According to LDA, Pb_In (site 2 of 2) in rhombohedral InSe (on 1 of 14 sublattice sites) (remark: doubtful) has a net spin magnetization integrated over the cell of 0.440 Bohr magnetons and a highest spin moment of any atom of 0.042 Bohr magnetons.
According to PBE, Si substituting for Bi in rhombohedral BiFeO3 (space group R3c) (1 in 6) has a net spin magnetization integrated over the cell of 1.002 Bohr magnetons and a highest spin moment of any atom of 3.799 Bohr magnetons.
According to PBEsol, Vac_Cd⁰ (site 2 of 2) in Cd3S4Zn (space group P-42m, no. 111) (32-atom simulation cell, -0.5% equibiaxial strain parallel to (001)) (remark: doubtful: the moment doesn't fit the electron count, so bands are partly filled on this k-mesh) has a net spin magnetization integrated over the cell of 0.888 Bohr magnetons and a highest spin moment of any atom of 0.090 Bohr magnetons.
According to LAK, a neutral P vacancy in Al4SbPAs2 (space group Pm) (32-atom cell) has a net spin magnetization integrated over the cell of 1 Bohr magnetons and a highest spin moment of any atom of 0.105 Bohr magnetons.
According to LDA, Ga substituting for Cd in otavite (CdCO3) (space group R-3c) (25% Ga) (remark: doubtful) has a net spin magnetization integrated over the cell of 0.000 Bohr magnetons and a highest spin moment of any atom of 0.000 Bohr magnetons.
According to PBEsol, N_O (next to 1 Hf and 1 Zr) in Ba2HfO6Zr (space group P4/mmm, no. 123) (16.7% N doping) has a net spin magnetization integrated over the cell of 1 Bohr magnetons.
At the PBE level, Vac_As⁰ in AsBrCaMg (space group Pmm2, no. 25) (supercell of 32 atoms) shows a net spin magnetization integrated over the cell of 0.998 Bohr magnetons and a highest spin moment of any atom of 0.042 Bohr magnetons.
At the PBEsol level, Va_O⁰ in NaO2V (space group C2/m, no. 12) (+1.5% biaxial strain in the (001) plane (hexagonal {0001}), 36-atom supercell) (remark: not the ground state; doubtful) shows a net spin magnetization integrated over the cell of 18 Bohr magnetons.
According to PBE, Al_S⁰ (next to 3 Al and 1 Li) in AlLiS2 (space group P3m1, no. 156) (supercell of 36 atoms) has a net spin magnetization integrated over the cell of 1 Bohr magnetons and a highest spin moment of any atom of 0.128 Bohr magnetons.
According to LDA, Pb substituting for Ga in GaS (space group R-3m) (1 in 14) has a net spin magnetization integrated over the cell of 0.998 Bohr magnetons and a highest spin moment of any atom of 0.281 Bohr magnetons.
According to PBE, P_Se in a sheet of MoSe2 (12.5% P doping) (remark: doubtful: the moment doesn't fit the electron count, so bands are partly filled on this k-mesh) has a net spin magnetization integrated over the cell of 0.649 Bohr magnetons and a highest spin moment of any atom of 0.160 Bohr magnetons.
According to r2SCAN, Cu_Zn in CdO2Zn (space group P3m1, no. 156) (on 1 of 9 sublattice sites) has a net spin magnetization integrated over the cell of 1.01 Bohr magnetons and a highest spin moment of any atom of 0.647 Bohr magnetons.